formula  method  shortest distance across [Å]  interface dipole [eV]
cubic PtIn₂(111) on tetragonal Ba₂ZnN₂(101), lattice match 2  r²SCAN+rVV10  2.12  3.29
cubic TiRe(110) on tetragonal AgInSe₂(110)  r²SCAN+rVV10  2.46  0.324
cubic Nb(100) on cubic NaF(100)  r²SCAN+rVV10  2.44  3.46
orthorhombic Pd₃S(111) on cubic CdS(100)  r²SCAN+rVV10  2.32  0.0877